First-principles data

| compound | space group | system | theory | result |
|---|---|---|---|---|
| rhombohedral Bi | - | (11-20)-oriented surface, t_film = 6.9 Å | DFT-PBE | nearest-neighbor distance averaged over all atoms 2.948 Å; height difference between the highest and lowest nuclei in the film 4.289 Å; minimum interatomic distance 2.856 Å |
| AlGa2As2Sb | Cm, monoclinic | (010)-oriented surface, t_film = 4.2 Å | DFT-PBE | nearest-neighbor distance averaged over all atoms 2.473 Å; height difference between the highest and lowest nuclei in the film 3.004 Å; minimum interatomic distance 2.424 Å |
| AlB3P4 | C2/m, monoclinic | isolated sheet, 2 monolayers | rVV10 | nearest-neighbor distance averaged over all atoms 1.938 Å; height difference Δz between the highest and lowest atoms 10.81 Å; average interlayer distance d 7.194 Å |
| InGa2Sb3 | I-4m2 | (100) surface, 4.4 Å film | DFT (LDA) | nearest-neighbor distance averaged over all atoms 2.619 Å; height difference between the highest and lowest nuclei in the film 3.438 Å; minimum interatomic distance 2.582 Å |